Calculated properties

SiH₃Cl* on Si-terminated PtSi(011) (b < a < c) at a preadsorbed Cl coverage of 6.3 nm⁻², in-plane cell area 1.58 nm² by rev-vdW-DF2 (remark: this method missed its lab check on clean surfaces) -> adsorption energy (negative if bound) -0.26 eV, change in adsorption energy from the clean surface (positive if weaker) 0.06 eV
amorphous 10:1:1 indium-gallium-zinc oxide, In atom (bonded to 5 O; 3.47 Å from the defect) at an O vacancy (charge +2; the missing O was bonded to 2 In and 1 Zn; nearest metals Zn at 1.7 Å, In at 2.5 Å, In at 2.6 Å, In at 3.4 Å and In at 3.5 Å) by r2SCAN meta-GGA (remark: not checked against measurements; a learned potential made the glass; without the cell's charged background, about 0.2 eV higher per unit of positive charge; with the core hole its sign may differ) -> initial-state In 1s binding-energy shift (relative to its element's mean in the defect-free film) 0.43 eV, initial-state In 1s binding-energy shift (relative to the same atom without the defect) 0.38 eV
cubic GaP in F4̄3m, P PKA, primary knock-on atom with 4 bonds to Ga, given 20.6 eV of kinetic energy along [-0.2 -1 -0.57], 29° from head-on with a bonded neighbor, aimed 1.1 Å wide of the Ga atom 2.1 Å ahead, one 144-atom simulation at 0 K by r2SCAN molecular dynamics (remark: may be off, as a trajectory didn't conserve energy well) -> distance of the struck atom from its site (at 436.98 fs) 2.12 Å, distance of the struck atom from its site (at 654.2 fs) 2.47 Å, distance of the struck atom from its site (at 977.69 fs) 2.31 Å
amorphous InGaZnO4 with 6.9 OH per nm², Ga atom (in C2H7GaNO; bonded to O and N, and to 2 O of the surface) of the adsorbed product of the step O-Ga(NMe2)2* + H2O → O-Ga(NMe2)(OH)* + HNMe2 (earlier: Ga(NMe2)3 monomer binds at O-H and loses NMe2 as HNMe2), coverage 0.86 per nm² by r2SCAN+rVV10 (remark: one small patch, and a learned potential made the glass; the surface is metastable, as it has a lower form; the product may have lower forms) -> bond length Ga-O 1.82 Å, bond length Ga-N 2.01 Å, shortest bond length Ga-O (to the surface) 1.81 Å, longest bond length Ga-O (to the surface) 1.88 Å, height above the adsorbate-free surface's top heavy atom -0.4 Å
diffusion of the O self-interstitial in bulk monoclinic HfO2, charge -2 by HSE06 hybrid DFT (remark: the same calculation in r2SCAN missed its lab check; no finite-size charge correction) -> migration barrier 0.24 eV
interstitial Mn in amorphous Al₂O₃, EF at midgap by PBEsol on r2SCAN geometries (remark: not checked against measurements; a learned potential made the glass) -> most stable charge state 2 e
bromine loss from adsorbed SiBrI₃ (SiBrI₃* → SiI₃* + Br*) on the Si/Ti-terminated C54-TiSi₂(131) slab with bulk axes a < b < c by optB88-vdW//rev-vdW-DF2 (remark: the same calculation in rev-vdW-DF2 missed its lab check; it probably has a faster way to split; only an estimate, as no saddle converged; a reactant or product has no intact minimum) -> energy of the transition state relative to the gas-phase reactant -2.87 eV
cubic AuAl₂ in Fm3̄m, Ca diffusion by exchange with a vacancy, substitutional on the Al site, paired with V_Al by r2SCAN meta-GGA (remark: not checked against measurements; activation energies built on it missed their lab check) -> migration barrier (in all three dimensions) 1.23 eV, top of the highest hop in which the guest moves (above the lowest guest-vacancy pair) 1.23 eV
cubic Y₂O₃ in Ia3̄, complex formed by Ca incorporated on the Y sublattice and Hf incorporated on the Y sublattice, charge +1, spin 1/2, on the Y site with 6 O at a mean 2.28 Å and the Y site with 6 O at a mean 2.28 Å, about C1 symmetry, nucleus: Y with 6 O at 2.17 to 2.53 Å, 2.53 Å from the atom with the most spin by HSE06 hybrid DFT (remark: the isotropic part lacks core polarization) -> isotropic ⁸⁹Y hyperfine coupling a 8.54 MHz, axial ⁸⁹Y hyperfine coupling b (A∥ = a + 2b) -2.08 MHz
amorphous 1:3:2 indium-gallium-zinc oxide, O atom (bonded to 1 Ga and 2 Zn; 2.31 Å from the defect) at an O vacancy with one H 2.6 Å away (charge -1; as H on metal; the missing O was bonded to 1 Ga and 3 Zn; the metals nearest to the vacant site are Ga at 1.5 Å, Zn at 1.7 Å, Zn at 1.8 Å, Zn at 3.0 Å and Ga at 3.3 Å) by r2SCAN meta-GGA (remark: such values missed their lab check; a learned potential made the glass; metals trap two of the electrons, and in HSE06 such forms are almost never as stable as charge +1) -> quadrupole coupling C_Q of ¹⁷O 4.67 MHz, field-gradient asymmetry η 0.30
orthorhombic Hf₀.₅Zr₀.₅O₂ sandwiched between two TiN(111) electrodes, O atom (bonded to 2 Hf at 2.06 to 2.11 Å and 1 Zr at 2.07 Å; 2.4 Å from the defect's centre; 3.6 Å into the orthorhombic Hf0.5Zr0.5O2 from the electrode's outer plane that the polarization points away from) at F on O's site (1.4 Å outside the electrode's outer plane that the polarization points away from) in a stack by r2SCAN ΔSCF (remark: atoms' shifts narrowly missed their lab check; one small model of the interface; atoms move off their sites; the stack's own moments are left out; the shift's zero is unsure by a few tenths of an eV) -> core-level O 1s binding-energy shift (relative to the mean line 3 to 5.5 Å from the metal in the orthorhombic Hf0.5Zr0.5O2 without the defect) -0.39 eV
gaseous MnCp(CO)(OH2), name: aqua(carbonyl)(cyclopentadienyl)manganese by binary-encounter-Bethe (BEB) theory on G0W0 levels//ωB97X-D3(BJ) (remark: not checked against measurements; a ground state's spin is unsure) -> total electron-impact ionization cross section at 50 eV 20.8 Å², total electron-impact ionization cross section at 70 eV 22.3 Å², total electron-impact ionization cross section at 100 eV 22.1 Å², total electron-impact ionization cross section at 200 eV 18.2 Å², total electron-impact ionization cross section at 500 eV 11.1 Å², total electron-impact ionization cross section at 1000 eV 6.84 Å²